First-principles data

The (110) surface of ScAgZn2 (F-43m) (9.0 Å film) was studied in DFT-PBEsol, where its work function equals 4.15 eV. Within PET-MAD-S 1.6 (machine-learned potential), Mg₄PtPdGe₂ (P6̄m2, hexagonal) is found to have a shear modulus (Hill average) of 41.90 GPa, a Young's modulus (Hill average) of 106.2 GPa, an elastic constant C11 of 152.9 GPa, an elastic constant C12 of 74.97 GPa, an elastic constant C13 of 32.32 GPa and an elastic constant C33 of 119.0 GPa. Mo₃Rh (Pm3̄n, cubic) was studied in BLYP, where its calculated band gap equals 0.00 eV. CaW2B6 (Immm) was studied in r2SCAN+SOC, where its density of states within about 0.4 eV of the Fermi level equals 0.262 states/eV per atom. The (001) surface of CoPd2 (I4/mmm) (5.5 Å film) was studied in DFT-HSE06 (remark: doubtful: it includes the strain energy of another functional's geometry), where its surface energy equals 1.16 J/m2. Y₅Ir₂Pb (Fmmm, orthorhombic) was studied in DFT-HSE06, where its density of states within about 0.4 eV of the Fermi level equals 0.755 states/eV per atom. SbAs₃Ag₄Se₈ (R3̄m, rhombohedral) was studied in v2-sregTM, where its density of states within about 0.4 eV of the Fermi level equals 0.143 states/eV per atom. Within DFT-r2SCAN, the (100) surface of Hf2CN (P4/nmm) (8.0 Å film) is found to have a mean distance to the nearest neighbour of 2.188 Å, a distance between the film's outermost nuclei of 6.421 Å and a shortest distance between two atoms of 2.110 Å. Within DFT-PBEsol, Ga on the Co site in Mn₂CoAl (F4̄3m, cubic) (1/8 substitution) (remark: doubtful) is found to have a net spin moment of the cell of 16 μB and a largest spin moment on one atom of 2.465 μB. Within DFT-HSE06, the (101̄0) surface plane of Y₃NiZn₂Al₃ (P6̄2m, hexagonal) (d_slab = 6.0 Å) is found to have a density of states within about 0.2 eV of the Fermi level of 0.675 states/eV per atom. Within MS-PBEl, a 2D sheet of AlAsSiS (P3m1, trigonal) (2-layer stack) is found to have a mean electron effective mass of 0.73 m_e. Within vdW-DF2, the (001) surface plane of RuGeSi (P4/nmm, tetragonal) (d_slab = 16.1 Å) is found to have a density of states within about 0.2 eV of the Fermi level of 0.393 states/eV per atom. Within DFT-PBEsol, a neutral As-on-Ga antisite (next to 1 As and 3 Sb) in InGa4As2Sb3 (Cm) (30-atom cell) is found to have a mean outward shift of the defect site's first shell of neighbours of 0.117 Å and a largest shift of a host atom of 0.145 Å. Within DFT-HSE06, the (101) surface plane of Ir₄CuAl₅ (P4/mmm, tetragonal) (d_slab = 8.8 Å) is found to have a work function of 4.05 eV. Within DFT-r2SCAN, Cd₃Zn₄Te₇ (R3m, rhombohedral) is found to have a formation energy of -0.54 eV/atom. A neutral vacancy on the F sublattice in NaNiSO₄F (C2/c, monoclinic) (32-atom supercell, referenced to the pure elements) was studied in DFT-PBEsol (remark: not the ground state), where its formation energy equals 4.01 eV. Within r2SCAN+SOC, Ga substituting for In (10-fold site) in Ba4SrIn6 (P-6m2) (1 in 18) is found to have a density of states within about 0.4 eV of the Fermi level of 0.641 states/eV per atom. Within r2SCAN+SOC, S on the P site (9-fold site) in MgCo₆P₄ (P6̄m2, hexagonal) (1/12 substitution) is found to have a density of states within about 0.4 eV of the Fermi level of 0.556 states/eV per atom. Within DFT-PBEsol, Mn on the Si site in thortveitite-type Y₂Si₂O₇ (1/6 substitution) (remark: doubtful) is found to have a calculated widest gap near the Fermi level of 1.054 eV. Within r2SCAN+rVV10, BeHg₂Te₃ (Cmc2₁, orthorhombic) (remark: doubtful: it includes the strain energy of another functional's geometry) is found to have a formation energy of -0.24 eV/atom. The (001) surface of MoIr2 (Cmcm) (10.9 Å film) was studied in DFT-r2SCAN, where its work function equals 5.02 eV. Within DFT-HSE06, ordered Cd₀.₈Hg₀.₂S (Imm2, orthorhombic) is found to have a lattice constant a of 4.171 Å, a lattice constant b of 20.85 Å, a lattice constant c of 5.898 Å, a density of 5.247 g/cm³, a mean distance to the nearest neighbour of 2.552 Å and a shortest distance between two atoms of 2.550 Å. When Cd0.8Hg0.2S (phase not stated) is measured, the density is 5.492 g/cm³ (orthorhombic, calculated from X-ray cell). W on the Cr site in CrAl₃ (I4/mmm, tetragonal) (1/8 substitution) was studied in MACE-MPA-0 (machine-learned potential), where its substitution energy equals -0.10 eV. Se substituting for O (site 1 of 4) in BaNb7O9 (P4/mmm) (1 in 18) was studied in DFT-r2SCAN, where its lattice constant a equals 4.213 Å, its lattice constant c equals 13.04 Å, its mean distance from the doped site to its 2 nearest neighbours equals 2.492 Å and its change in volume per atom equals 5.323 %. The (101̄0) surface plane of Sc₄RhPd₂Ag (R3̄m, rhombohedral) (d_slab = 6.7 Å) was studied in HISS, where its calculated band gap equals 0.00 eV. Within r2SCAN+rVV10, a neutral vacancy on the Hf sublattice (next to 3 S, 1 Se and 2 Te) in Hf₄S₅Se₂Te (Cm, monoclinic) (24-atom supercell, referenced to the pure elements) (remark: doubtful: the cell, or its vacuum, may be too small for this result) is found to have a formation energy of 5.43 eV. The (101) surface plane of CoNi₅ (P4/mmm, tetragonal) (d_slab = 4.8 Å) was studied in PBEsol+SOC, where its density of states within about 0.2 eV of the Fermi level equals 1.690 states/eV per atom, its largest spin moment on one atom equals 1.853 μB and its largest orbital moment on one atom, in size equals 0.112 μB. Within HSE12s, the (101̄0) surface plane of NaRhS₂ (P3̄m1, trigonal) (d_slab = 9.3 Å) is found to have an electron affinity of 4.33 eV. The (100) surface plane of CsGaBr₄ (Pnma, orthorhombic) (d_slab = 12.2 Å) was studied in DFT-r2SCAN, where its ionization energy equals 7.02 eV. Within DFT-r2SCAN, the (001) surface plane of rock-salt YSb (d_slab = 12.2 Å) is found to have a mean distance to the nearest neighbour of 3.065 Å, a distance between the film's outermost nuclei of 9.535 Å and a shortest distance between two atoms of 3.018 Å. Within r2SCAN+SOC, neutral Cu at an interstitial site in AgTlS (Pnma, orthorhombic) (24-atom supercell, referenced to the pure elements) (remark: doubtful: it includes the strain energy of another functional's geometry) is found to have a formation energy of 0.87 eV. Within DFT-r2SCAN, Sc on the Ta site in MgTa₂Pd₉ (P4/mmm, tetragonal) (1/8 substitution) (remark: doubtful) is found to have a substitution energy of -2.38 eV.